DFT results

tetragonal Ta4Nb7Mo in I4/mmm, No. 139 by HSE06 => calculated band-gap energy 0.00 eV
monoclinic SrCa3Ge4 in Cm, No. 8 by HSE06 => cell volume per atom 25.9 Å3/atom
MgHf2C in R3m by PBEsol => unscreened plasma frequency along c 2.505 eV, ρ0λ averaged over transport directions 15.38 10⁻¹⁶ Ω m², ρλ figure of merit for basal-plane transport 12.95 10⁻¹⁶ Ω m², ρ0 × λ (∥ c) 24.57 10⁻¹⁶ Ω m², energy difference ΔE with respect to the P63/mmc phase 4.42 meV atom⁻¹, Poisson's ratio (Voigt–Reuss–Hill average) 0.355
tetragonal LaAuAgGe2 in I-4m2, No. 119 by HSE12 => calculated band-gap energy 0.00 eV
orthorhombic LiAl3 in Cmmm, No. 65 by PBEsol => λ 0.508, electron MFP at room temperature 12.96 nm
tetragonal LaCuAlSi2 in I4mm, No. 107 by PET-OMat-S (machine-learned potential) => bulk modulus 87 GPa
rhombohedral Ta2Nb3V in R-3m, No. 166 by TPSS => calculated band-gap energy 0.00 eV
NbPt2 in Immm, +0.8% biaxial strain in the (001) plane by WC => electronic density of states near the Fermi level (within about 0.2 eV) 0.572 states/eV per atom, avg. Fermi velocity vF 5.952 10⁵ m/s